Computed values

When Zn3S2Se (space group Cm, no. 8) (Cm atomic arrangement) is calculated with Stillinger-Weber (force field), the energy relative to the Imm2 ordering is 1.680 meV atom⁻¹. When Al2PAs (space group R3m, no. 160) is calculated with GFN1-xTB (tight binding), the average volume per atom is 22 Å3/atom. We ran PBE on PdMnGe (space group P-62m, no. 189) (spin-polarized, FM) and found that its formation energy per atom is -0.3 eV/atom. We ran PBE+U on MnNa6O5 (space group I4mm, no. 107) and found that its formation energy per atom is -1.6 eV/atom.